Computed values

HSE06 gives BaRh4Sn6 (I-42m) a calculated energy gap of 0.0 eV.

SCAN+rVV10 predicts that the monoclinic IrAsTe(010) surface (P2₁/c) (12.3 Å slab) (remark: doubtful: the gap is so narrow that the bands may be crossed or inverted) has a calculated energy gap of 0.1 eV.

PBEsol predicts that the rhombohedral HoRbS₂(112̄0) surface (R3̄m) (6.0 Å slab) (remark: not the ground state; doubtful) has a calculated energy gap of 0.4 eV.

HSE12s predicts that rhombohedral chromium aluminum carbide (R3̄m) has a calculated energy gap of 0.0 eV. Experimentally, Cr2AlC (MAX phase) has a band gap of 0 eV (metallic, no gap).

LDA gives triclinic Zn₂Sn₄Pb₂SeS₇ (P1) a calculated energy gap of 0.6 eV.

r2SCAN predicts that the monoclinic PtCo₂(100) surface (C2/m) (7.7 Å slab) has a calculated energy gap of 0.0 eV.

HSE06 predicts that orthorhombic Co₄Rh₇RuMo₄ (Fmm2) has a calculated energy gap of 0.0 eV.

HSE06 gives the tetragonal Ga₃Co₂V(110) surface (P4/mmm) (3.9 Å slab) a calculated energy gap of 0.0 eV.